Computed values

a crystal of GaAs grown at anion share 0.3 and a temperature of 550 °C, with zinc doping of 10^17.2 per cm³ was studied in VASP (PBEsol with hybrid band edges) (remark: an upper limit), where its base-10 logarithm of the compensating charge per cubic centimeter equals 12.